Calculated properties

## vapor-phase conversion of TiCl4 to Ti(N(CH3)2)Cl3 by protonolysis with HN(CH3)2 (byproduct HCl)
PW6B95-D3(BJ)//ωB97X-D3(BJ) results
remark: the same calculation in ωB97M-V missed its lab check on transition metals' reaction enthalpies
H(products) − H(reactants) at 298 K: 28.7 kJ/mol

## gas-phase oxidative addition Ru(Me-amd)2(CO) + H2O → RuH(Me-amd)2(OH)(CO), Me-amd: N,N'-dimethylacetamidinate
PW6B95-D3(BJ)//ωB97X-D3(BJ) results
remark: the same calculation in ωB97M-V missed its lab check on transition metals' reaction enthalpies
H(products) − H(reactants) at 298 K: 41.8 kJ/mol

## gas-phase silylation Ti(N(CH3)2)3Cp + SiH4 → Ti(N(CH3)2)2(SiH3)Cp + HN(CH3)2
r²SCAN-D4//ωB97X-D3(BJ) results
remark: not checked against measurements
H(products) − H(reactants) at 298 K: 64.1 kJ/mol

## gas-phase reaction InMe2(nBu) → InHMe2 + C4H8, C4H8: 1-butene
CCSD(T)//PBE0-D3(BJ) results
remark: not checked against measurements
molar enthalpy of reaction, Δ_rH_m, at 298 K: 95.1 kJ/mol

## gas-phase reaction Al(C2H5)I2 → AlHI2 + C2H4
ωB97M-V//PBE0-D3(BJ) results
remark: this method missed its lab check
298 K enthalpy of reaction: 132.4 kJ/mol

## gas-phase reaction BiCl3 + NH3 → BiCl2(NH2) + HCl
CCSD(T)//PBE0-D3(BJ) results
remark: not checked against measurements
molar enthalpy of reaction, Δ_rH_m, at 298 K: 75.8 kJ/mol

## the gas-phase ligand exchange B(CH3)3 + AlCl3 → BCl(CH3)2 + Al(CH3)Cl2
PW6B95-D3(BJ)//ωB97X-D3(BJ) results
remark: not checked against measurements
H(products) − H(reactants) at 298 K: 39.2 kJ/mol

## the gas-phase reaction WO2Br2 → WO2Br + Br
ωB97M-V//PBE0-D3(BJ) results
remark: not checked against measurements
298 K enthalpy of reaction: 364.4 kJ/mol

## gas-phase reaction CH2CHCHCCH2 → CH2CHCCCH2 + H
CCSD(T)//PBE0-D3(BJ) results
remark: not checked against measurements
298 K enthalpy of reaction: 362.8 kJ/mol

## gas-phase reaction IrF6 + SiH4 → IrHF5 + SiH3F
PBE0-D3(BJ) results
remark: not checked against measurements
molar enthalpy of reaction, Δ_rH_m, at 298 K: -124.4 kJ/mol
ΔS_rxn at 298 K and 1 bar: 43 J/(mol K)

## gas-phase reaction POF3 → PF2O + F
r²SCAN-D4//PBE0-D3(BJ) results
remark: not checked against measurements
298 K enthalpy of reaction: 571.6 kJ/mol

## the gas-phase ligand exchange NbBr5 + Al(CH3)3 → Nb(CH3)Br4 + Al(CH3)2Br
PBE0-D3(BJ)//ωB97X-D3(BJ) results
remark: not checked against measurements
H(products) − H(reactants) at 298 K: -45.9 kJ/mol

## gas-phase reaction Al(CH3CH(CH2)CH3)2(N(CH3)2) → Al(CH3CH(CH2)CH3)(N(CH3)2)(CH3) + CH3CHCH2
r²SCAN+rVV10//PBE0-D3(BJ) results
remark: not checked against measurements
298 K enthalpy of reaction: 80.6 kJ/mol

## gas-phase reaction SbH2Br → SbH + HBr
CCSD(T)//PBE0-D3(BJ) results
remark: not checked against measurements
molar enthalpy of reaction, Δ_rH_m, at 298 K: 154.7 kJ/mol

## gas-phase reaction Al(MeCp) → Al + MeCp
rev-vdW-DF2//PBE0-D3(BJ) results
remark: not checked against measurements
298 K enthalpy of reaction: 368.2 kJ/mol

## the gas-phase abstraction AlF3 + SiCl3 → AlF2 + SiCl3F
CCSD(T)//ωB97X-D3(BJ) results
H(products) − H(reactants) at 298 K: 1.7 kJ/mol

## reaction of SiH2Cl2 with N2H4 to form SiH2ClNHNH2 and HCl in the gas phase
PW6B95-D3(BJ)//ωB97X-D3(BJ) results
H(products) − H(reactants) at 298 K: 28.1 kJ/mol

## the gas-phase reaction MoCl5 + C6H5OH → Mo(OC6H5)Cl4 + HCl, second reactant: a molecular model of a phenolic hydroxyl; surface modeled: an oxidised carbon mask, or a resist
PW6B95-D3(BJ)//ωB97X-D3(BJ) results
remark: not checked against measurements
H(products) − H(reactants) at 298 K: -27.3 kJ/mol

## gas-phase reaction RuCpEt(CO)2 + NH3 → RuCp(NH2)(CO)2 + C2H6
PBE0-D3(BJ) results
remark: not checked against measurements
molar enthalpy of reaction, Δ_rH_m, at 298 K: 27.9 kJ/mol
ΔS_rxn at 298 K and 1 bar: 12 J/(mol K)

## gas-phase reaction Al(CH3CH(CH2)CH3)2(Me-amd) → AlH(CH3CH(CH2)CH3)(Me-amd) + CH3C(CH2)CH3, Me-amd: N,N'-dimethylacetamidinate
RPBE//PBE0-D3(BJ) results
remark: not checked against measurements
298 K enthalpy of reaction: 53.4 kJ/mol

## gas-phase ligand-exchange reaction HfI4 + SiH3N(CH3)2 → Hf(N(CH3)2)I3 + SiH3I
r²SCAN-D4//ωB97X-D3(BJ) results
remark: not checked against measurements
H(products) − H(reactants) at 298 K: 11.5 kJ/mol

## abstraction TiBr4(g) + SiH3(g) → TiBr3(g) + SiH3Br(g)
r²SCAN-D4//ωB97X-D3(BJ) results
remark: the same calculation in ωB97M-V missed its lab check on transition metals' reaction enthalpies
H(products) − H(reactants) at 298 K: -41.7 kJ/mol

## gas-phase reaction SiMe(NMe2)3 + HF → SiMeF(NMe2)2 + HNMe2
ωB97M-V//PBE0-D3(BJ) results
remark: not checked against measurements
molar enthalpy of reaction, Δ_rH_m, at 298 K: -92.8 kJ/mol
G(products) − G(reactants) at 298 K and 1 bar: -104 kJ/mol
G(products) − G(reactants) at 500 K and 1 bar: -112 kJ/mol
G(products) − G(reactants) at 700 K and 1 bar: -120 kJ/mol

## the gas-phase reaction Pb(NEt2)4 → Pb(NHEt)(NEt2)3 + C2H4
ωB97M(2)//PBE0-D3(BJ) results
remark: not checked against measurements
molar enthalpy of reaction, Δ_rH_m, at 298 K: 80.6 kJ/mol

## TiCl4 + SiF2 → Ti(SiClF2)Cl3 (insertion, gas phase)
PBE0-D3(BJ)//ωB97X-D3(BJ) results
remark: the same calculation in ωB97M-V missed its lab check on transition metals' reaction enthalpies
H(products) − H(reactants) at 298 K: -77.8 kJ/mol

## gas-phase reaction MoO2(Me-amd)2 + H2 → MoO2H(Me-amd) + HMe-amd, Me-amd: N,N'-dimethylacetamidinato
r²SCAN-D4//PBE0-D3(BJ) results
remark: not checked against measurements
molar enthalpy of reaction, Δ_rH_m, at 298 K: 79.0 kJ/mol

## gas-phase reaction Al(N(CH3)2)F2 → AlF2 + N(CH3)2
rev-vdW-DF2//PBE0-D3(BJ) results
remark: not checked against measurements
298 K enthalpy of reaction: 359.8 kJ/mol

## gas-phase reaction MoOBr2 → MoOBr + Br
PBE0-D3(BJ) results
remark: not checked against measurements
298 K enthalpy of reaction: 368.3 kJ/mol
ΔS_rxn (298 K, 1 bar): 131 J/(mol K)

## gas-phase reaction CH2CHCHCH2 → CH2CCCH2 + H2
ωB97M(2)//PBE0-D3(BJ) results
remark: not checked against measurements
298 K enthalpy of reaction: 218.2 kJ/mol

## the gas-phase reaction Si(nPr)Cl3 → SiHCl3 + propene
PBE0-D3(BJ) results
remark: not checked against measurements
molar enthalpy of reaction, Δ_rH_m, at 298 K: 149.4 kJ/mol
ΔS_rxn at 298 K and 1 bar: 167 J/(mol K)

## the gas-phase abstraction Ni(EtCp)2 + OH → Ni(cyclo[C(CHCH3)CHCHCHCH])(EtCp) + H2O
r²SCAN-D4//ωB97X-D3(BJ) results
remark: the same calculation in ωB97M-V missed its lab check on transition metals' reaction enthalpies
H(products) − H(reactants) at 298 K: -161.1 kJ/mol

## the gas-phase oxidative addition Ir(C2H4)Cp + CH3CH2I → Ir(C2H4)(C2H5)CpI
PBE0-D3(BJ)//ωB97X-D3(BJ) results
remark: the same calculation in ωB97M-V missed its lab check on transition metals' reaction enthalpies
H(products) − H(reactants) at 298 K: -200.4 kJ/mol